DFT results

Crystal & Space group & Functional & L* (CIELAB colour) & CIELAB a* & b* value & Chroma C* \\
\hline
monoclinic Zr$_{5}$HfN$_{6}$ & C2/m & r²SCAN & 97 & -2 & 8 & 8 \\
tetragonal Al$_{5}$GaAg & P4/mmm & r²SCAN & 93 & -1 & -1 & 1 \\
rhombohedral Al$_{6}$AuSr$_{2}$Si$_{4}$ & R$\bar{3}$m & r²SCAN & 72 & -1 & -5 & 5 \\
rhombohedral GaPd$_{2}$Sc$_{4}$ & R$\bar{3}$m & r²SCAN & 72 & 4 & 5 & 7 \\
monoclinic GaRhLa$_{2}$ & P2$_{1}$/m & r²SCAN & 75 & 3 & 0.00 & 3 \\
orthorhombic Ga$_{4}$CuCoSc$_{2}$ & Amm2 & r²SCAN & 78 & 1 & 2 & 2 \\
Hf6MoPd & I4/mmm & r²SCAN & 78 & 1 & 1 & 1 \\
rhombohedral Zr$_{6}$CN$_{3}$ & R3 & r²SCAN & 69 & 2 & 0.00 & 2 \\
orthorhombic ZnCu$_{5}$Pd$_{6}$ & Cmmm & r²SCAN & 83 & 0.00 & 5 & 5 \\
hexagonal IrRu$_{5}$ & P$\bar{6}$2m & r²SCAN & 87 & -2 & -2 & 3 \\
Sc6In2BO & Fm-3m & r²SCAN & 79 & -8 & -2 & 8 \\
Ca2Pd4SnSb3 & P-4m2 & r²SCAN & 76 & 4 & 29 & 29 \\
tetragonal In$_{7}$Pd$_{2}$Sc & I4/mmm & r²SCAN & 84 & 0.00 & 0.00 & 1 \\
tetragonal ThLa$_{4}$P$_{5}$ & I4/m & r²SCAN+rVV10 & 64 & 1 & 2 & 3 \\
Sr4SbP2 & I-42d & r²SCAN+rVV10 & 55 & -2 & -18 & 18 \\
tetragonal CuNi$_{2}$Fe & I4/mmm & r²SCAN & 85 & 1 & 0.00 & 1 \\
monoclinic ZrCuNaTe$_{2}$S & C2/m & r²SCAN & 69 & -6 & 8 & 10 \\
tetragonal Zn$_{2}$La$_{3}$Ca & P4/mmm & r²SCAN & 82 & 2 & -2 & 2 \\
orthorhombic Ni$_{2}$LaPN & Cmcm & r²SCAN & 70 & 5 & 5 & 7 \\
tetragonal ScLaAs & P4/nmm & r²SCAN+rVV10 & 68 & 1 & 7 & 7 \\
hexagonal Ag$_{2}$Ti & P6/mmm & r²SCAN & 82 & -1 & 13 & 13 \\
orthorhombic Sc$_{6}$AsS$_{4}$ & Cmcm & r²SCAN & 75 & 1 & 19 & 19 \\
trigonal Ca$_{2}$N & P$\bar{3}$m1 & r²SCAN+rVV10 & 50 & -1 & -4 & 5 \\
orthorhombic AgNi$_{2}$Y$_{6}$ & Immm & r²SCAN & 79 & 1 & 3 & 3 \\